First-principles data

Ti4PdZn (P4/mmm) by DFT-r2SCAN → v_F,rms 0.33 ×10⁶ m/s, electron–phonon coupling-weighted log-average phonon energy ħω_log 17 meV, ħω̄_2 22 meV, λ⟨ω²⟩ 190 meV², phonon energy at 50% of the integrated e-ph coupling strength λ 17 meV, high-energy cut-off of the phonon spectrum 39 meV
Li₃BS₃ (Pnma, #62), n-type carriers by r2SCAN with spin–orbit coupling → maximum PF/τ at 300 K 10 ×10¹⁰ W/(m K² s), maximum PF/τ at 600 K 20 ×10¹⁰ W/(m K² s), maximum PF/τ at 900 K 23 ×10¹⁰ W/(m K² s)
ZrAsO₄ (Cm, #8), n-type carriers by HSE06 with spin–orbit coupling → thermoelectric power (TEP) at 900 K with doping of 1e+18 per cubic centimetre -749 uV/K, thermoelectric power (TEP) at 900 K with doping of 1e+19 per cubic centimetre -551 uV/K, thermoelectric power (TEP) at 900 K with doping of 1e+20 per cubic centimetre -353 uV/K, thermoelectric power (TEP) at 900 K with doping of 1e+21 per cubic centimetre -161 uV/K
SrSc(BO3)2 (R-3) by DFT-r2SCAN → mean vibrational frequency 456 cm^-1, first-moment Debye temperature 874 K, maximum phonon gap 256 cm^-1, vibrational zero-point energy 84.7 meV per atom, constant-volume specific heat (Cv, 298 K) 0.689 J/g·K